Computed values

| formula | system | method | remark | result |
|---|---|---|---|---|
| aqueous cleavage of the Sn-O bond of Sn(CH3)(OH)2-OSn(OH)2CH3 (a cluster model of a tin-oxo resist) by water | microsolvated by 3 additional waters, hydrolysis in pure water | ωB97M-V/C-PCM//B3LYP-D4 | this method missed its lab check; the change with temperature is unreliable; the metal has fewer neighbors than in many solids, so may react far more easily than its film; the metal may hold too few waters; ωB97M-V's barriers on metals are below measured ones; forms with a further bridge, which can be much lower, were left out | log10 of the reaction rate per bond in 1/s from the Eyring equation for pure water at 80 °C 9.5; log10 of the reaction rate per bond in 1/s from the Eyring equation for pure water at 160 °C 10.1 |
| HF2⁻-induced splitting of the Zr–N bond in the oxidized zirconium nitride surface model ZrF3-NH2 under aqueous conditions | 3 added explicit waters, c(etchant) = 1 mol/L, via initial addition of the new group to the metal | LC-ωPBE-D3(BJ)/SMD//B3LYP-D4 | this method missed its lab check; the change with temperature is unreliable; the metal has fewer neighbors than in many solids, so may react far more easily than its film; the metal may hold too few waters; ωB97M-V's barriers on metals are below measured ones | log10 of the Eyring rate constant per bond (s⁻¹) at 80 °C and 1 M etchant 5.8 |
| aqueous cleavage of the Ge-O bond in Ge(GeH3)3-OGeH3 (cluster model of germanium's native oxide) by H3PO4 | 3 extra explicit H2O, [etchant] = 1 M, associative pathway | LC-ωPBE-D3(BJ)/SMD//B3LYP-D4 | this method missed its lab check; the change with temperature is unreliable | log10 of the Eyring rate constant per bond (s⁻¹) at 80 °C and 1 M etchant 3.4; log10 of the Eyring rate constant per bond (s⁻¹) at 160 °C and 1 M etchant 3.4 |
| breaking of the Ga-O bond by aqueous F⁻ in gallium silicate modeled as the cluster Ga(OH)2(H2O)-OSi(OH)3 | 3 added explicit waters, c(etchant) = 1 mol/L, via initial addition of the new group to the metal | r2SCAN-D4/SMD//B3LYP-D4 | this method missed its lab check; the change with temperature is unreliable; the metal has fewer neighbors than in many solids, so may react far more easily than its film; the metal may hold too few waters; ωB97M-V's barriers on metals are below measured ones; forms with a further bridge, which can be much lower, were left out | log10 of the Eyring rate constant per bond (s⁻¹) at 80 °C and 1 M etchant 7.0 |
| oxidation of the Si–Ge bond in the SiGe cluster model SiH2(GeH3)-GeH3 by Br2 in aqueous solution | 3 additional explicit water molecules, 1 M etchant, single-step oxidation | LC-ωPBE-D3(BJ)/SMD//B3LYP-D4 | this method missed its lab check; the change with temperature is unreliable; ωB97M-V's barriers for Ge and SiGe are far above those from measured etch rates | log10 of the Eyring rate constant per bond (s⁻¹) at 80 °C and 1 M etchant -5.8 |
| reaction in which H2PO4⁻ cleaves the B–O bond of the borosilicate glass model fragment B(OH)F-OSi(OH)3 in an aqueous medium | 3 extra explicit H2O, [etchant] = 1 M, associative pathway | ωB97M-V/C-PCM//B3LYP-D4 | this method missed its lab check; the change with temperature is unreliable | log10 of the Eyring rate constant per bond (s⁻¹) at 80 °C and 1 M etchant 6.2; log10 of the Eyring rate constant per bond (s⁻¹) at 160 °C and 1 M etchant 7.5 |
| the aqueous cleavage of the Si-O bond of Si(OSiH3)F2-OSiH3 (a cluster model of SiO2) by OH⁻ | 4 further explicit waters, etchant at 1 mol/L, associative path | ωB97M-V/C-PCM//B3LYP-D4 | this method missed its lab check; the change with temperature is unreliable | log10 of the Eyring rate constant per bond (s⁻¹) at 80 °C and 1 M etchant 3.1 |
| the aqueous cleavage of the Zr-N bond of Zr(OH)3-NH2 (a cluster model of the oxidised surface of a nitride of Zr) by acid hydrolysis with H3O⁺ | 3 further explicit waters, etchant at 1 mol/L, hydrolysis | PBE0-D3(BJ)/SMD//B3LYP-D4 | this method missed its lab check; the change with temperature is unreliable; the metal has fewer neighbors than in many solids, so may react far more easily than its film; the metal may hold too few waters; ωB97M-V's barriers on metals are below measured ones | log10 of the Eyring rate constant per bond (s⁻¹) at 80 °C and 1 M etchant 4.5; log10 of the Eyring rate constant per bond (s⁻¹) at 160 °C and 1 M etchant 6.0 |
| the aqueous cleavage of the Si-O bond of SiF3-OHf(OH)3 (a cluster model of a silicate of Hf) by acid hydrolysis with H3O⁺ | 3 further explicit waters, etchant at 1 mol/L, associative path | ωB97M-V/C-PCM//B3LYP-D4 | this method missed its lab check; the change with temperature is unreliable; the metal has fewer neighbors than in many solids, so may react far more easily than its film; the metal may hold too few waters; forms with a further bridge, which can be much lower, were left out | log10 of the Eyring rate constant per bond (s⁻¹) at 80 °C and 1 M etchant 3.8; log10 of the Eyring rate constant per bond (s⁻¹) at 160 °C and 1 M etchant 5.3 |
| the aqueous cleavage of the Si-Cl bond of Si(SiH3)3-Cl (a cluster model of silicon after a halogen's etch) by HF | no further explicit waters, etchant at 1 mol/L, direct path with no adduct | DLPNO-CCSD(T)/CBS//B3LYP-D4 plus ωB97M-V/SMD solvation | this method missed its lab check; the change with temperature is unreliable | log10 of the Eyring rate constant per bond (s⁻¹) at 80 °C and 1 M etchant -12.8 |
| oxidative attack of aqueous H2O2, together with HF, on the Si–Ge bond of the SiGe model cluster SiH(OH)2-GeH3 | 3 extra explicit H2O, preassociated etchant at 1 mol/L, multistep oxidation | ωB97M-V/C-PCM//B3LYP-D4 | this method missed its lab check; the change with temperature is unreliable; ωB97M-V's barriers for Ge and SiGe are far above those from measured etch rates | log10 k (Eyring, per bond, k in s⁻¹, 80 °C, 1 M preassociated etchant) -0.4 |
| the aqueous cleavage of the Y-O bond of Y(OH)F(H2O)-OY(OH)2(H2O) (a cluster model of Y2O3) by OH⁻ | 3 further explicit waters, etchant at 1 mol/L, hydrolysis | PBE0-D3(BJ)/SMD//B3LYP-D4 | this method missed its lab check; the change with temperature is unreliable; the metal has fewer neighbors than in many solids, so may react far more easily than its film; the metal may hold too few waters; ωB97M-V's barriers on metals are below measured ones; forms with a further bridge, which can be much lower, were left out | log10 of the Eyring rate constant per bond (s⁻¹) at 80 °C and 1 M etchant 7.6 |
| the aqueous oxidation of the Si-H bond of Si(SiH3)F2-H (a cluster model of silicon) by H2O2 with F⁻ | 3 further explicit waters, etchant at 1 mol/L, its parts already together, multistep oxidation | DLPNO-CCSD(T)/CBS//B3LYP-D4 plus ωB97M-V/SMD solvation | this method missed its lab check; the change with temperature is unreliable | log10 k (Eyring, per bond, k in s⁻¹, 80 °C, 1 M preassociated etchant) 2.3 |
| aqueous oxidation of the Si-B bond of SiH2(OH)-BH3⁻ (a cluster model of boron-doped silicon) by H2O2 with NH3 | one-step oxidation by 1 molar preassociated etchant with 3 added explicit waters | ωB97M-V/C-PCM//B3LYP-D4 | this method missed its lab check; the change with temperature is unreliable | log10 k (Eyring, per bond, k in s⁻¹, 80 °C, 1 M preassociated etchant) -5.7 |
| Zr–O bond cleavage by HF in the zirconium silicate cluster model ZrF3-OSi(OH)3 in aqueous solution | 3 added explicit waters, c(etchant) = 1 mol/L, via initial addition of the new group to the metal | ωB97M-V/C-PCM//B3LYP-D4 | this method missed its lab check; the change with temperature is unreliable; the metal has fewer neighbors than in many solids, so may react far more easily than its film; the metal may hold too few waters; ωB97M-V's barriers on metals are below measured ones; forms with a further bridge, which can be much lower, were left out | log10 of the Eyring rate constant per bond (s⁻¹) at 80 °C and 1 M etchant 9.3 |
| the aqueous cleavage of the Si-N bond of Si(NH2)3-NH2 (a cluster model of silicon nitride) by H3PO4 | no further explicit waters, etchant at 1 mol/L, associative path | r2SCAN-D4/SMD//B3LYP-D4 | this method missed its lab check; the change with temperature is unreliable; ωB97M-V's Si-N barriers are far below those from measured etch rates | log10 of the Eyring rate constant per bond (s⁻¹) at 80 °C and 1 M etchant 7.7; log10 of the Eyring rate constant per bond (s⁻¹) at 160 °C and 1 M etchant 9.1 |
| the aqueous cleavage of the Si-O bond of Si(OH)3-OTi(OH)3 (a cluster model of a silicate of Ti) by acid hydrolysis with H3O⁺ | 3 further explicit waters, etchant at 1 mol/L, associative path | ωB97M-V/C-PCM//B3LYP-D4 | this method missed its lab check; the change with temperature is unreliable; the metal has fewer neighbors than in many solids, so may react far more easily than its film; the metal may hold too few waters; forms with a further bridge, which can be much lower, were left out | log10 of the Eyring rate constant per bond (s⁻¹) at 80 °C and 1 M etchant 4.7; log10 of the Eyring rate constant per bond (s⁻¹) at 160 °C and 1 M etchant 4.3 |
| Si–Si bond cleavage by aqueous NH2O⁻ at the (100)-like Si(OH)2-Si edge site of the H-terminated Si10 cage cluster | 3 extra explicit H2O, [etchant] = 1 M, associative pathway | ωB97M-V/C-PCM//B3LYP-D4 | this method missed its lab check; the change with temperature is unreliable | log10 of the Eyring rate constant per bond (s⁻¹) at 80 °C and 1 M etchant 6.3 |
| aqueous cleavage of the Si-N bond of Si(OPO(OH)2)(OH)2-NHSiH3 (a cluster model of nitride in phosphoric acid) by HF with HCl | 3 additional explicit water molecules, 1 M preassociated etchant, associative pathway | PBE0-D3(BJ)/SMD//B3LYP-D4 | this method missed its lab check; the change with temperature is unreliable; ωB97M-V's Si-N barriers are far below those from measured etch rates | log10 k (Eyring, per bond, k in s⁻¹, 80 °C, 1 M preassociated etchant) 9.6 |
| Si(GeH3)(OH)2–GeH3 + H2O (aqueous Si–Ge cleavage, SiGe cluster model) | cluster-continuum, 1 added explicit waters, pure H2O, direct pathway without adduct intermediate | r2SCAN-D4/SMD//B3LYP-D4 | this method missed its lab check; the change with temperature is unreliable; ωB97M-V's barriers for Ge and SiGe are far above those from measured etch rates | log10 of the reaction rate per bond in 1/s from the Eyring equation for pure water at 80 °C 0.0; log10 of the reaction rate per bond in 1/s from the Eyring equation for pure water at 160 °C 1.1 |
| aqueous cleavage of the Ti-O bond of TiF3-OSi(OH)3 (a cluster model of a silicate of Ti) by water | microsolvated by 3 additional waters, hydrolysis in pure water | LC-ωPBE-D3(BJ)/SMD//B3LYP-D4 | this method missed its lab check; the change with temperature is unreliable; rough, as its top isn't a saddle; the metal has fewer neighbors than in many solids, so may react far more easily than its film; the metal may hold too few waters; ωB97M-V's barriers on metals are below measured ones; forms with a further bridge, which can be much lower, were left out | log10 of the reaction rate per bond in 1/s from the Eyring equation for pure water at 80 °C 7.7; log10 of the reaction rate per bond in 1/s from the Eyring equation for pure water at 160 °C 8.8 |
| B–O bond scission by HF(aq) in the B(OH)2-OSi(OH)3 cluster model of borosilicate glass | 1 explicit waters beyond the reactants, c(etchant) = 1 mol/L, associative | PBE0-D3(BJ)/SMD//B3LYP-D4 | this method missed its lab check; the change with temperature is unreliable | log10 of the Eyring rate constant per bond (s⁻¹) at 80 °C and 1 M etchant 1.3 |
| the aqueous oxidation of the Si-Si bond of SiF3-SiH3 (a cluster model of silicon) by H2O2 with HF | 3 further explicit waters, etchant at 1 mol/L, its parts already together, multistep oxidation | PBE0-D3(BJ)/SMD//B3LYP-D4 | this method missed its lab check; the change with temperature is unreliable | log10 k (Eyring, per bond, k in s⁻¹, 80 °C, 1 M preassociated etchant) 3.9 |
| Si–H hydrolysis of Si(OH)3-H (aqueous, NH3-assisted) | 3 extra explicit H2O, [etchant] = 1 M, associative pathway | r2SCAN-D4/SMD//B3LYP-D4 | this method missed its lab check; the change with temperature is unreliable | log10 of the Eyring rate constant per bond (s⁻¹) at 80 °C and 1 M etchant 1.9 |
| the aqueous cleavage of the Si-O bond of Si(OH)F2-OH by HF2⁻ with NH4⁺ | 3 further explicit waters, etchant at 1 mol/L, its parts already together, associative path | ωB97M-V/C-PCM//B3LYP-D4 | this method missed its lab check; the change with temperature is unreliable | log10 k (Eyring, per bond, k in s⁻¹, 80 °C, 1 M preassociated etchant) 7.1 |
| the aqueous cleavage of the Zr-O bond of Zr(OH)3-OZr(OH)3 (a cluster model of ZrO2) by HF2⁻ | 2 further explicit waters, etchant at 1 mol/L, a path on which the metal first binds the new group | LC-ωPBE-D3(BJ)/SMD//B3LYP-D4 | this method missed its lab check; the change with temperature is unreliable; the metal has fewer neighbors than in many solids, so may react far more easily than its film; the metal may hold too few waters; ωB97M-V's barriers on metals are below measured ones; forms with a further bridge, which can be much lower, were left out | log10 of the Eyring rate constant per bond (s⁻¹) at 80 °C and 1 M etchant 3.8 |
| GeH3-H Ge-H oxidation by H2O2 with HF, aqueous | one-step oxidation by 1 molar preassociated etchant with 3 added explicit waters | PBE0-D3(BJ)/SMD//B3LYP-D4 | this method missed its lab check; the change with temperature is unreliable; B3LYP-D4 and ωB97M-V disagree, so the saddle may be misplaced; ωB97M-V's barriers for Ge and SiGe are far above those from measured etch rates | log10 k (Eyring, per bond, k in s⁻¹, 80 °C, 1 M preassociated etchant) -6.3 |
| the aqueous cleavage of the Si-H bond of SiH(SiH3)(OH)-H (a cluster model of silicon) by OH⁻ | 3 further explicit waters, etchant at 1 mol/L, associative path | ωB97M-V/C-PCM//B3LYP-D4 | this method missed its lab check; the change with temperature is unreliable | log10 of the Eyring rate constant per bond (s⁻¹) at 80 °C and 1 M etchant 5.1 |
| breaking of the Ge-Si bond in a cluster model of SiGe, Ge(SiH3)(OH)F-SiH3, on reaction with HF in the aqueous phase | 3 extra explicit H2O, [etchant] = 1 M, associative pathway | PBE0-D3(BJ)/SMD//B3LYP-D4 | this method missed its lab check; the change with temperature is unreliable; ωB97M-V's barriers for Ge and SiGe are far above those from measured etch rates | log10 of the Eyring rate constant per bond (s⁻¹) at 80 °C and 1 M etchant -11.5 |
| HF-mediated cleavage, with H3PO4, of the Si–N bond in the SiO_xN_y cluster Si(OSiH3)3–NHSiH3 in aqueous solution | 3 additional explicit water molecules, 1 M preassociated etchant, associative pathway | LC-ωPBE-D3(BJ)/SMD//B3LYP-D4 | this method missed its lab check; the change with temperature is unreliable; ωB97M-V's Si-N barriers are far below those from measured etch rates | log10 k (Eyring, per bond, k in s⁻¹, 80 °C, 1 M preassociated etchant) 3.2; log10 k (Eyring, per bond, k in s⁻¹, 160 °C, 1 M preassociated etchant) 2.9 |
| Si–Si bond-breaking reaction between water and Si(OH)3-Si(SiH3)(GeH3)2 (a cluster representing SiGe) under aqueous conditions | associative reaction in pure water with 3 more waters included explicitly | r2SCAN-D4/SMD//B3LYP-D4 | this method missed its lab check; the change with temperature is unreliable | log10 of the reaction rate per bond in 1/s from the Eyring equation for pure water at 80 °C 0.8; log10 of the reaction rate per bond in 1/s from the Eyring equation for pure water at 160 °C 1.2 |
| F⁻ attack on the Si-N bond of SiF2-NH in the SiF2NH(SiH2NH)3 ring, a silicon nitride cluster model, in water | 3 extra explicit H2O, [etchant] = 1 M, associative pathway | PBE0-D3(BJ)/SMD//B3LYP-D4 | this method missed its lab check; the change with temperature is unreliable; ωB97M-V's Si-N barriers are far below those from measured etch rates | log10 of the Eyring rate constant per bond (s⁻¹) at 80 °C and 1 M etchant 1.6 |